DFT results

- AuCuSn8 in C222, (100) facet, 12.9 Å thick film: r2SCAN density of states within about 0.2 eV of the Fermi level 0.432 states/eV per atom
- monoclinic CuF2, (010) facet, 9.3 Å thick film: r2SCAN+D3(BJ) density of states within about 0.2 eV of the Fermi level 0.740 states/eV per atom
- InGaN2 in Pmn2_1, (100) facet, 8.5 Å thick film: PET-OMat-S+D3(BJ) (machine-learned potential) surface energy 1.6 J/m²
- MgAg2Cd in Fm-3m, (110) facet, 7.0 Å thick film: PBEsol surface energy 0.9 J/m²
- CdCuGe in Ima2: PBE density of states within about 0.4 eV of the Fermi level 0.343 states/eV per atom
- WCrSi4 in C2/m, (100) facet, 3.8 Å thick film: PBEsol (remark: doubtful) surface energy 2.6 J/m²
- β-PtI2, (001) facet, 13.6 Å thick film: PBEsol mean distance to the nearest neighbour 2.598 Å, distance between the film's outermost nuclei 13.44 Å, shortest distance between two atoms 2.581 Å
- HfWTi2O8 in Cmm2, substitutional bismuth on the titanium site (site 2 of 2), substituted fraction x = 1/4: r2SCAN (remark: doubtful) density of states within about 0.4 eV of the Fermi level 0.302 states/eV per atom
- theta-Al2O3 in C2/m, (100) surface, 5.7 Å film: PBE+D3(BJ) ionization potential 7.2 eV
- PbSnSeTe in R3m, (11-20) facet, 6.7 Å thick film: PBE ionization potential 4.5 eV
- HfSn2SiO8 in Pmmm: MACE-MPA-0 (machine-learned potential) shear modulus (Hill average) 95.83 GPa, Young's modulus (Hill average) 248.0 GPa, highest zone-centre vibration of the computed cell 837.7 cm⁻¹, Poisson's ratio (Hill average) 0.294, longitudinal speed of sound in a polycrystal 6.923 km/s, transverse speed of sound in a polycrystal 3.740 km/s
- Zr2N2ClBr in R3m, sheet, 2 layers: PBE+D3(BJ) (remark: doubtful) electron affinity 5.1 eV
- ZrSn3Se8 in P-3m1, isolated sheet, layer count 2: LAK calculated band gap 0.9 eV
- SrNi2Ge2 in I4/mmm, (100) facet, 4.2 Å thick film: PBE work function 3.6 eV
- Hf3TiN4 in I4/mmm, substitutional oxygen on the nitrogen site (next to 4 Hf and 2 Ti), substituted fraction x = 1/16: PBE density of states within about 0.4 eV of the Fermi level 0.376 states/eV per atom
- ZrTiFe2H2 in Amm2, (010) surface, 6.0 Å film: PBE (remark: doubtful) largest spin moment on one atom 1.994 μB
- HfMoC in P3m1, substitutional nitrogen on the carbon site, substituted fraction x = 1/9: PBE substitution energy -1.2 eV
- ZnGeN2 in P3m1, (11-20) surface, 9.5 Å film: PBEsol surface energy 1.2 J/m²
- Nd2O2Te in I4/mmm, (101) facet, 3.8 Å thick film: PBEsol electron affinity 3.0 eV
- HfMoO5 in Pmn21, (100) surface, 3.8 Å film: PBE0@PBE electron affinity 3.4 eV
- TiIrO4 in Cmmm, (100) facet, 9.6 Å thick film: PBEsol density of states within about 0.2 eV of the Fermi level 0.622 states/eV per atom
- Cs2S3 in Cc: PBEsol lattice constant a 7.568 Å, lattice constant b 11.00 Å, lattice constant c 7.959 Å
- CaSn in Cmcm, (100) facet, 4.8 Å thick film: PBE work function 3.2 eV
- Mg4SSe3 in R3m: HSE06 calculated band gap 3.8 eV